Simulation summary

Within DFT-PBEsol, a Mg-on-Sc substitution in MgZn2-type ScTc2 (1 of 12 replaced) is found to have a substitution energy of 1.12 eV.

Within DFT (LDA), a (010)-oriented surface of Mo3Ta5 (space group C2/m) (d_slab = 8.0 Å) (remark: doubtful: it includes the strain energy of another functional's geometry) is found to have a surface energy of 3.61 J/m².